Computed values

## Ta4As3Te (P-6m2, hexagonal)
r2SCAN results
density: 12.19 g/cm³
energy above competing phases: 149 meV/atom
cohesive energy: 5.77 eV/atom
states at Fermi level: 0.44 per eV per atom

## BaMn2Si2 (I4/mmm, tetragonal)
r2SCAN results
density: 4.86 g/cm³
energy above competing phases: 31 meV/atom
cohesive energy: 3.96 eV/atom
states at Fermi level: 0.20 per eV per atom

## Cs2PaF7 (Cmme)
r2SCAN+rVV10 results
density: 4.63 g/cm³
energy above competing phases: 64 meV/atom
cohesive energy: 5.21 eV/atom

## MnInBr3 (Pnma, orthorhombic)
r2SCAN+U+rVV10 results
density: 4.81 g/cm³
energy above competing phases: -2 meV/atom

## Sr2Mn2CuSb4 (P4mm, tetragonal)
r2SCAN results
density: 5.94 g/cm³
energy above competing phases: 46 meV/atom
cohesive energy: 3.32 eV/atom
states at Fermi level: 0.33 per eV per atom

## TlTaS3 (R-3, rhombohedral)
r2SCAN+rVV10 results
density: 6.25 g/cm³
cohesive energy: 4.88 eV/atom

## Ag4Cl5F3 (Pm)
r2SCAN results
density: 4.35 g/cm³
energy above competing phases: 34 meV/atom
cohesive energy: 2.51 eV/atom
states at Fermi level: 0.34 per eV per atom

## CaU2WO10 (P1, triclinic)
r2SCAN results
density: 7.04 g/cm³
cohesive energy: 6.52 eV/atom

## pentavanadium trisilicide (I4/mcm, tetragonal)
PBE results
density: 5.39 g/cm³
energy above competing phases: -74 meV/atom
cohesive energy: 5.66 eV/atom
states at Fermi level: 0.65 per eV per atom
observed: density = 5.27 g/cm³

## chromium sulfide chloride (P1, triclinic)
PBE results
density: 3.23 g/cm³
energy above competing phases: 36 meV/atom
cohesive energy: 3.77 eV/atom

## ScCoH6 (R-3m)
PBEsol results
density: 3.53 g/cm³

## CrThOsO6 (P312, trigonal)
r2SCAN+U results
density: 8.25 g/cm³
energy above competing phases: 42 meV/atom